- BeMg3Se2Te2 in Pmm2: r2SCAN meta-GGA bulk modulus K 48 GPa
- Ru2AgCu3 in Amm2: PET-OMat-S (machine-learned potential) bulk modulus K 167 GPa
- Y₄Ag₃Zn in P4/mmm: PET-MAD-S 1.6 (machine-learned potential) bulk modulus K 66 GPa
- CuCo₂Al₃ in I4/mmm: DFT (PBEsol) bulk modulus K 172 GPa
- LaLuO3 in Imma: MACE-MPA-0 (machine-learned potential) bulk modulus K 135 GPa
- Sr₂Rh₄NiSn₃ in P4̄m2: MACE-MPA-0 (machine-learned potential) bulk modulus K 79 GPa
- CsFeF₆ in R3̄m: DFT (PBEsol) bulk modulus K 15 GPa
- rock-salt gallium arsenide in Fm3̄m: r2SCAN meta-GGA bulk modulus K 82 GPa [experimental value: GaAs (cubic, F-43m): bulk modulus 75 GPa]
- SrY₂S₃ in Immm: PET-OMat-S (machine-learned potential) bulk modulus K 75 GPa
- W3Nb3Pt2 in Pmm2: r2SCAN meta-GGA bulk modulus K 261 GPa
- Lu₃Zn₄Si₂ in P6̄2m: HSE06 hybrid DFT bulk modulus K 88 GPa
- PdSiS in Pca2₁: DFT (PBEsol) bulk modulus K 138 GPa
- La₃Ni₂N₆ in I4/mmm: PET-MAD-S 1.6 (machine-learned potential) (remark: not the ground state) bulk modulus K 143 GPa
- SrNiSO₆ in P312: r2SCAN meta-GGA bulk modulus K 132 GPa
- LiAgIn₂Se₄ in I4̄: HSE06 hybrid DFT bulk modulus K 39 GPa
- AuLi₄ in I4/m: r2SCAN meta-GGA bulk modulus K 30 GPa
- NiPt₂Cu₄ in R3m: EAM (force field) bulk modulus K 152 GPa
- MoCu₅ in P6̄2m, fixed MoPd₅ cell: r2SCAN meta-GGA bulk modulus K 52 GPa
- Hf₆CrOsRu₄ in Immm: PET-OMat-S (machine-learned potential) bulk modulus K 180 GPa
- VFeCoPt in Pmmm: r2SCAN meta-GGA (remark: doubtful) bulk modulus K 185 GPa
- Ru₃Zn₂Sn in P3̄m1: PET-OMat-S (machine-learned potential) bulk modulus K 177 GPa
- cubic Laves phase LaNi₂: MACE-MPA-0 (machine-learned potential) bulk modulus K 101 GPa
- Os₄Ni₅ in I4/mmm: r2SCAN meta-GGA bulk modulus K 295 GPa
- Ru6Al4CuNi in P3m1: PET-OMat-S (machine-learned potential) bulk modulus K 186 GPa
- CuBGeS₄ in I4̄: PET-MAD-S 1.6 (machine-learned potential) bulk modulus K 65 GPa
- Zn4STe3 in P3m1: Stillinger-Weber (force field) bulk modulus K 75 GPa
- BaPb₃S₄ in Cmmm: AM05 bulk modulus K 53 GPa
- A15 Ta₃Sn: HSE06 hybrid DFT bulk modulus K 193 GPa
- La₃Zn₂N₃P₂ in I4/mmm: MACE-MPA-0 (machine-learned potential) bulk modulus K 91 GPa
- GaBP2 in R3m, on the lattice of GaBAs2: PET-OMat-S (machine-learned potential) bulk modulus K 49 GPa
- Y₄SnPTe₂ in Imma: DFT (PBEsol) bulk modulus K 69 GPa
- CuGa₂Te₄ in I4̄2m, Fmm2 symmetry before geometry optimization: DFT (PBEsol) bulk modulus K 37 GPa